Calculated properties

At the BEEF-vdW level, Co₇Ni in Fm-3m shows a bulk elastic modulus of 203 GPa.
At the r2SCAN+rVV10 level, HgCN₂ in P2₁/c (at 8 GPa) shows a distance from mercury to the furthest atom in its first coordination sphere of 2.097 angstrom and a volumetric change of -15.25 %.
According to PBEsol, Rh₅TlAl₄ in P4/mmm has an electronic DOS in a window of about ±0.2 eV centered on the Fermi energy of 0.270 states/eV per atom.
According to PET-OMat-S (machine-learned potential), CsTl2TaSe4 in I-42m has a Voigt–Reuss–Hill shear modulus of 5.24 GPa, a Young's modulus E in the Hill approximation of 14.15 GPa, an elastic stiffness constant C11 of 43.13 GPa, an elastic stiffness constant C12 of 6.49 GPa, an elastic stiffness constant C13 of 6.04 GPa and an elastic stiffness constant C33 of 22.82 GPa.
According to PBEsol, InSbS₃Se in P1 (remark: doubtful: it relaxed to a cell whose proportions differ from the given one's by over 8%) has a bulk elastic modulus of 15 GPa.
According to WC, VSi in P213 has an electronic DOS in a window of about ±0.2 eV centered on the Fermi energy of 0.497 states/eV per atom.
At the r²SCAN level, Ti3Co4Ag in R-3m (on the lattice of Ti3Co4Cu) shows a bulk elastic modulus of 242 GPa.
According to PET-MAD-S 1.6+D3(BJ) (machine-learned potential), Sr₂SnF₈ in C2/m has a volume per atom of 16 A^3/atom.
According to PBEsol, SnGe₂Si₂ in Imm2 (+3% uniaxial strain along [100]) has a volume per atom of 24 A^3/atom.
According to PBEsol, SrLiAs in P6₃/mmc has an electron band mass of 0.40 m_e.
At the HSE06 level, PbMgSe₂ in Pmmn (+3% shear strain between [010] and [100]) shows a calculated electronic band gap of 1.5 eV.
According to PET-OMat-S (machine-learned potential), Hf6AlGaN2 in Amm2 (+1.6% uniaxial strain along [001]) has a strain energy of 2.029 meV atom⁻¹ and a uniaxial normal stress (compression negative) of 2.319 GPa.
According to r²SCAN, Y3CoAl3Si2 in P-62m has a volume per atom of 19 A^3/atom.
At the WC level, K₃RbPbP₂ in R3m shows an electronic DOS in a window of about ±0.2 eV centered on the Fermi energy of 1.030 states/eV per atom.
According to BLYP+D3(BJ), MgGa₂Te₄ in Ama2 (remark: doubtful: it includes the strain energy of another functional's geometry) has a formation energy of -0.4 eV per atom.
According to r²SCAN, La₂Pt₂Pd₄B in I4/mmm (-1% biaxial strain in the (001) plane) has an electronic DOS in a window of about ±0.2 eV centered on the Fermi energy of 0.394 states/eV per atom, a strain energy of 1.967 meV atom⁻¹ and a direction-averaged in-plane stress σ_ip (positive for tension) of -1.948 GPa.